Ag3CuRu2 (Amm2), -1.5% biaxial strain in the (001) plane | GGA-PBEsol | density of states within about 0.2 eV of the Fermi energy 1.153 states/eV per atom | maximum local spin moment 0.000 μB | energy relative to the unstrained structure 6.198 meV/atom | mean in-plane normal stress in the tension-positive convention -4.358 GPa
O3-NaO2Sc | r²SCAN | CBM effective mass 1.13 m_0